Calculations on the reaction of adsorbed MoF6 with adsorbed Si(CH3)3 to form adsorbed MoF5 and SiF(CH3)3 on Mo(110) with harmonic transition-state theory on r2SCAN+rVV10//rev-vdW-DF2 (remark: the same calculation in rev-vdW-DF2 missed its lab check on barriers; only an estimate, as no saddle converged; further bonds break past the saddle) yield a common logarithm of the rate constant of the back reaction in s⁻¹ per site, at 300 °C and unit coverages of -0.7.